First-principles data

Cu2ZnSiSe3S (P1) by r2SCAN+rVV10 -> V/N 20.0 A^3/atom